Calculated properties

The etch step (*Si)2GeCl2 + HCl(g) → (*Si)GeCl3 + *SiH (HCl breaking the Ge-Si back bond; once the site has reacted with 1 Cl2; Ge in place of the reacting Si atom) on Si(100)-(2×1), with one Cl on each dimer atom (1.18 nm² cell) was studied in HSE06-D3(BJ)//r2SCAN+rVV10 with a CCSD(T) cluster correction (remark: not checked against measurements; includes the strain of a crowded layer), where its adsorption energy before reaction (negative if bound) equals -0.23 eV and its reaction energy (from the separated reactants to the product) equals -0.66 eV.